## clean MgO(100) surface, F atom (bonded to 3 Mg of the surface) of reacted XeF2 (split into Xe (with no bond to the surface) and 2 × F (on Mg)), coverage 0.71 per nm²
r2SCAN ΔSCF on r2SCAN+rVV10 geometries results
remark: not checked against measurements; other products may be lower
chemical shift ΔE<sub>b</sub> of the fluorine 1s binding energy relative to fluorine bonded to xenon in XeF<sub>2</sub> vapour: -1.91 eV
initial-state component of the F 1s binding energy shift with respect to F bound to Xe in gaseous XeF<sub>2</sub>: -1.35 eV
screening contribution to the F 1s binding energy shift with respect to F bound to Xe in gaseous XeF<sub>2</sub>: -0.56 eV

## V_As near the Al<sub>2</sub>O<sub>3</sub>/In<sub>0.5</sub>Ga<sub>0.5</sub>As(110) interface, 3.1 Å into the In0.5Ga0.5As from interface 1, the upper (110) face of In0.5Ga0.5As against Al2O3, at a site bonded to 2 Ga + 2 In
HISS results
remark: one site in one model; a metastable level in HSE06; the same calculation in HSE06 missed its lab check
energy of the +3/+2 transition level relative to the valence-band edge of In<sub>0.5</sub>Ga<sub>0.5</sub>As: 0.11 eV

## amorphous Ga-Zn-O with Ga:Zn = 2:1, O atom (bonded to 2 Ga and 1 Zn; 2.57 Å from the defect) at an O vacancy holding two H (charge 0; as two H on metals; the missing O was bonded to 2 Ga and 1 Zn; nearest metals Ga at 1.7 Å, Zn at 1.8 Å, Ga at 2.1 Å, Ga at 3.0 Å and Ga at 3.3 Å)
LAK on r2SCAN geometries results
remark: such values missed their lab check; a learned potential made the glass
C_Q(¹⁷O): 5.12 MHz

## 4H-SiC, Be<sub>Si</sub>-Ga<sub>Si</sub> associate, 4H polytype, charge 0, spin 1/2, on the hexagonal site of Si and the hexagonal site of Si, about C1 symmetry
DD-PBE0 on HSE06 geometries results
remark: not fully relaxed; probably depends on the cell's size
total net spin on beryllium atoms: 0.03 electrons
total net spin on carbon atoms: 0.93 electrons
total net spin on gallium atoms: 0.00 electrons
total net spin on silicon atoms: 0.04 electrons

## amorphous In-Ga-Zn oxide (In:Ga:Zn = 2:3:1), O atom (bonded to 3 In; to 4 In without the defect; 2.56 Å from the defect) at an O vacancy holding two H (charge 0; as two H on metals; the missing O was bonded to 1 In and 2 Ga; nearest metals In at 1.9 Å, Ga at 2.0 Å, Ga at 2.5 Å, Ga at 3.2 Å and Ga at 3.6 Å)
r2SCAN meta-GGA results
remark: not checked against measurements; a learned potential made the glass; includes a lasting rearrangement of the glass; with the core hole its sign may differ
initial-state O 1s core-level binding energy shift relative to the O average in the defect-free film: -0.42 eV
initial-state contribution to the O 1s binding energy shift, referenced to the same atom with no defect present: -0.48 eV

## bare α-Al2O3(0001), band of the Mo-O stretch of O bonded to two Al and Mo (mixed with the Al-O stretch of O bonded to two Al and Mo; one mode per cell) at the reacting site after the step MoCl5 → MoCl4* + Cl*, 1.4 nm² cell
rev-vdW-DF2 results
remark: not checked against measurements; the product may have lower forms
IR intensity per cell from the dynamic dipole normal to the surface: 83 km/mol

## the gas-phase abstraction Ru(C6H6)(chd) + Br → Ru(cyclo[CH2CHCHCHCHCH])(C6H6) + HBr, chd: 1,3-cyclohexadiene
ωB97X-D3(BJ) results
Δ‡S at 298 K and 1 bar (doublet PES, referenced to separated reactants): -134.6 J/(mol K)
ZPE(TS) − ΣZPE(isolated reactants) for the doublet path: -17.5 kJ/mol

## C (space group Fd-3m), Al<sub>C</sub>-B<sub>C</sub> associate, charge +1, spin 1/2, about Cs symmetry, nucleus: Al with 3 C at 1.80 to 1.84 Å and 1 B at 1.92 Å, part of the defect, 1.84 Å from the atom with the most spin
PBEsol on HSE06 geometries results
remark: probably depends on the cell's size; the sign means little, as η is near 1
²⁷Al quadrupolar coupling constant: 23.5 MHz